{"compound": "Na5TlS4", "space_group": "P21/m", "method": "DFT-r2SCAN", "r2SCAN-calculated gap in the absence of spin-orbit effects [eV]": 1.81}
{"compound": "CCl3F", "space_group": "Pbca", "method": "DFT-r2SCAN", "r2SCAN-calculated gap in the absence of spin-orbit effects [eV]": 5.09}
{"compound": "C26H46Si2", "space_group": "P-1, #2", "method": "DFT-r2SCAN", "r2SCAN-calculated gap in the absence of spin-orbit effects [eV]": 5.34}
{"compound": "C6H16N4O6", "space_group": "P2_1/c, #14", "method": "DFT-r2SCAN", "r2SCAN-calculated gap in the absence of spin-orbit effects [eV]": 4.13}
{"compound": "Rb2PtBr4", "space_group": "I4/mmm", "method": "DFT-r2SCAN", "r2SCAN-calculated gap in the absence of spin-orbit effects [eV]": 1.97}
{"compound": "KLaTeS", "space_group": "R3m, #160", "method": "DFT-r2SCAN", "r2SCAN-calculated gap in the absence of spin-orbit effects [eV]": 2.01}
{"compound": "Cs2ZnSn", "space_group": "Cmcm, #63", "method": "DFT-r2SCAN", "r2SCAN-calculated gap in the absence of spin-orbit effects [eV]": 0.87}
{"compound": "NaAlH2", "space_group": "Pm", "method": "DFT-r2SCAN", "r2SCAN-calculated gap in the absence of spin-orbit effects [eV]": 0.96}
{"compound": "BeAlH5", "space_group": "P2_1, #4", "method": "DFT-r2SCAN", "r2SCAN-calculated gap in the absence of spin-orbit effects [eV]": 4.25}
{"compound": "NaSnF5", "space_group": "C2/c, #15", "method": "DFT-r2SCAN", "r2SCAN-calculated gap in the absence of spin-orbit effects [eV]": 5.51}
{"compound": "C7H5BrClNO2", "space_group": "P1, #1", "method": "DFT-r2SCAN", "r2SCAN-calculated gap in the absence of spin-orbit effects [eV]": 3.57}
{"compound": "Nb3Ni5Sb5", "space_group": "C2, #5", "method": "DFT-r2SCAN", "r2SCAN-calculated gap in the absence of spin-orbit effects [eV]": 0.54}
{"compound": "ZnF2·4H2O", "space_group": "Pca2_1, #29", "method": "DFT-r2SCAN", "r2SCAN-calculated gap in the absence of spin-orbit effects [eV]": 5.50}
{"compound": "BaPdUO6", "space_group": "P-31c", "method": "DFT-r2SCAN", "r2SCAN-calculated gap in the absence of spin-orbit effects [eV]": 1.64}
{"compound": "NaNb3O8", "space_group": "Pmmn, #59", "method": "DFT-r2SCAN", "r2SCAN-calculated gap in the absence of spin-orbit effects [eV]": 3.13}
{"compound": "Ba3BiI3", "space_group": "Pm-3m, #221", "method": "DFT-r2SCAN", "r2SCAN-calculated gap in the absence of spin-orbit effects [eV]": 1.02}
{"compound": "Cs2BeGeSe4", "space_group": "Fddd, #70", "method": "DFT-r2SCAN", "r2SCAN-calculated gap in the absence of spin-orbit effects [eV]": 2.29}
{"compound": "Ba6Hf5S16", "space_group": "I4/mmm, #139", "method": "DFT-r2SCAN", "r2SCAN-calculated gap in the absence of spin-orbit effects [eV]": 0.87}
{"compound": "C18H14ClP", "space_group": "P-1, #2", "method": "DFT-r2SCAN", "r2SCAN-calculated gap in the absence of spin-orbit effects [eV]": 3.42}
{"compound": "Rb2Li2SeS", "space_group": "P4mm", "method": "DFT-r2SCAN", "r2SCAN-calculated gap in the absence of spin-orbit effects [eV]": 3.25}
{"compound": "Na3Ag(NO3)4", "space_group": "R32, #155", "method": "DFT-r2SCAN", "r2SCAN-calculated gap in the absence of spin-orbit effects [eV]": 2.80}
{"compound": "KNO3 phase IV", "space_group": "Pnma, #62", "method": "DFT-r2SCAN", "r2SCAN-calculated gap in the absence of spin-orbit effects [eV]": 3.90}
{"compound": "MgHgSn2P4", "space_group": "I-4, #82", "method": "DFT-r2SCAN", "r2SCAN-calculated gap in the absence of spin-orbit effects [eV]": 1.00}
{"compound": "C32H36N2", "space_group": "P-1, #2", "method": "DFT-r2SCAN", "r2SCAN-calculated gap in the absence of spin-orbit effects [eV]": 1.56}